First-principles data

r²SCAN gives near-interface Si dangling bond (back bonds: 2 Si, 1 O) in a HfO₂/SiO₂/Si(001) stack (0.6 Å into the Si from interface 1, the upper (001) face of Si against SiO2, total charge 0, reaction: Si-H → bare Si + H in a nearby bond) (remark: one path at one site in one model; the products have a lower arrangement; the same calculation in HSE06 missed its lab check) a reverse activation energy of 0.67 eV and a ΔE = E_final − E_initial of 2.34 eV. PBE0-D3(BJ)//ωB97X-D3(BJ) gives the gas-phase ion-pair formation e⁻ + SnCl3(OEt) → SnCl2(OEt)⁺ + Cl⁻ + e⁻ (remark: not checked against measurements) a thermodynamic threshold energy at 0 K of 8.20 eV.